Simulation summary

Zn2MoHf2 (Cmmm), W_{Mo} center, site fraction 1/7 | r2SCAN | mean density of states in a window of roughly ±0.4 eV centred on EF: 0.699 states/eV per atom
NiTi2 (Fd-3m), W_{Ti} center (6-fold site), site fraction 1/16 | rev-vdW-DF2 | mean density of states in a window of roughly ±0.4 eV centred on EF: 1.464 states/eV per atom
MgPd14Sb (P4/mmm), Pt substituting for Pd (site 1 of 5), 1 in 28 | r2SCAN+SOC | mean density of states in a window of roughly ±0.4 eV centred on EF: 1.087 states/eV per atom
TiNb2Hf2C5 (R3m), neutral V_{Hf} center (site 1 of 2), simulation box of 40 atoms | r2SCAN+SOC | mean density of states in a window of roughly ±0.4 eV centred on EF: 0.234 states/eV per atom
PdNb6Ta5 (Immm), neutral V_{Nb} center (next to 1 Pd and 7 Ta), simulation box of 24 atoms | HSE06 | mean density of states in a window of roughly ±0.4 eV centred on EF: 0.884 states/eV per atom
1T-SiTe2 | rVV10 (remark: doubtful) | mean density of states in a window of roughly ±0.4 eV centred on EF: 0.498 states/eV per atom
MnBiO4 (Cmmm), Mg substituting for Mn, 1 in 4 | PBEsol | mean density of states in a window of roughly ±0.4 eV centred on EF: 0.200 states/eV per atom | spin polarization around the Fermi energy: 5.46 % | total spin magnetic moment of the cell: 8.867 μ_B | maximum atom-resolved spin moment: 2.648 μ_B
In4PtMg (I4/mcm), Co_{Pt} center, site fraction 1/4 | HSE06 | mean density of states in a window of roughly ±0.4 eV centred on EF: 0.394 states/eV per atom
Mg3Y2SiGe (P-1) | r2SCAN-L | mean density of states in a window of roughly ±0.4 eV centred on EF: 0.482 states/eV per atom
Co5MoWNb (Amm2) | HSE06 | mean density of states in a window of roughly ±0.4 eV centred on EF: 0.444 states/eV per atom | spin polarization around the Fermi energy: 3.71 % | maximum atom-resolved spin moment: 1.857 μ_B
Sc2HfIn3 (P4/mmm), neutral Sc vacancy, 24-atom cell | r2SCAN+SOC | mean density of states in a window of roughly ±0.4 eV centred on EF: 0.687 states/eV per atom
NiRhIrHf (Pmmm), neutral Ni_{Ir} center, simulation box of 32 atoms | optB88-vdW | mean density of states in a window of roughly ±0.4 eV centred on EF: 0.885 states/eV per atom
AgRaLiAs2 (I-4m2), neutral V_{Ra} center, simulation box of 25 atoms | PBEsol | mean density of states in a window of roughly ±0.4 eV centred on EF: 0.246 states/eV per atom
HfV5 (P2/m) | LDA (VWN) | mean density of states in a window of roughly ±0.4 eV centred on EF: 1.591 states/eV per atom
AgHfSc (Pnma) | r2SCAN | mean density of states in a window of roughly ±0.4 eV centred on EF: 1.006 states/eV per atom
CuFe2Sc5 (Fmmm) | HISS | mean density of states in a window of roughly ±0.4 eV centred on EF: 0.752 states/eV per atom
Pd2P (Cmc2_1) | r2SCAN | mean density of states in a window of roughly ±0.4 eV centred on EF: 0.337 states/eV per atom
Al4Pt2RhRu (P4mm), neutral V_{Al} center (next to 8 Pt), simulation box of 32 atoms | r2SCAN | mean density of states in a window of roughly ±0.4 eV centred on EF: 0.274 states/eV per atom
W3TaS7Te (P3m1), I_{S} center (site 4 of 7), site fraction 1/28 | rev-vdW-DF2 | mean density of states in a window of roughly ±0.4 eV centred on EF: 0.303 states/eV per atom
Al9MoNbTa (Fmm2), neutral V_{Al} center (next to 8 Al, 2 Mo and 2 Ta), simulation box of 36 atoms | PBEsol | mean density of states in a window of roughly ±0.4 eV centred on EF: 0.214 states/eV per atom
CrAl5 (C2/c), Mn substituting for Cr, 1 in 6 | r2SCAN | mean density of states in a window of roughly ±0.4 eV centred on EF: 0.349 states/eV per atom | spin polarization around the Fermi energy: 9.24 % | total spin magnetic moment of the cell: 5.379 μ_B | maximum atom-resolved spin moment: 2.145 μ_B
Ca3Sb2P (P6_3) | LDA | mean density of states in a window of roughly ±0.4 eV centred on EF: 0.194 states/eV per atom | mixing enthalpy with respect to P-62m CaP and P-62m CaSb: 57.02 meV/atom
BiLa2S (R-3m), Ba_{La} center, site fraction 1/14 | BLYP | mean density of states in a window of roughly ±0.4 eV centred on EF: 0.475 states/eV per atom
Ni7Pd2La3 (C2/m), Co_{Pd} center, site fraction 1/6 | r2SCAN | mean density of states in a window of roughly ±0.4 eV centred on EF: 0.720 states/eV per atom | spin polarization around the Fermi energy: -11.66 % | total spin magnetic moment of the cell: 2.734 μ_B | maximum atom-resolved spin moment: 1.845 μ_B